compound  symmetry  system  method  remark  change in relaxed ideal work of fracture per Sn atom (energy at the new surface minus that in the bulk, negative if embrittling) [eV]  relative change in relaxed work of separation with respect to the pure crystal [%]
cubic iridium  No. 225  cleavage along a (111) plane doped with Sn at Ir sites, tin sheet concentration 3.91/nm², equivalent to 1 in every 4 primitive planar cells, neutral supercell, split at an interlayer distance of 2.22 Å  r²SCAN+rVV10 on r²SCAN geometries  the same calculation in r2SCAN missed its lab check  -1.81  -19.3